r²SCAN predicts that TiVCN (R3m) has a Wulff-averaged surface energy of 1.44 J m⁻², a proportion of the equilibrium particle surface occupied by the dominant facet type of 100 %, a flatness of the Wulff construction of 1, an elongation of the equilibrium crystal habit of 1, an equilibrium morphology sphericity of 0.81 and a 5 nm particle formation energy of -1.061 eV per atom.
r²SCAN predicts that Hf₂BeGe₃Se (P4/nmm) has a Wulff-averaged surface energy of 0.66 J m⁻², a proportion of the equilibrium particle surface occupied by the dominant facet type of 63 %, a flatness of the Wulff construction of 3.65, an elongation of the equilibrium crystal habit of 1, an equilibrium morphology sphericity of 0.71 and a 5 nm particle formation energy of -0.535 eV per atom.
r²SCAN predicts that Sr₆C₃₂F₇ (R3) has a Wulff-averaged surface energy of 0.50 J m⁻², a proportion of the equilibrium particle surface occupied by the dominant facet type of 57 %, a flatness of the Wulff construction of 5.85, an elongation of the equilibrium crystal habit of 1 and a 5 nm particle formation energy of -0.867 eV per atom.
r²SCAN gives KLaF4 (P-6) a Wulff-averaged surface energy of 0.58 J m⁻², a proportion of the equilibrium particle surface occupied by the dominant facet type of 30 %, a flatness of the Wulff construction of 1, an elongation of the equilibrium crystal habit of 1.09, an equilibrium morphology sphericity of 0.97 and a 5 nm particle formation energy of -3.951 eV per atom.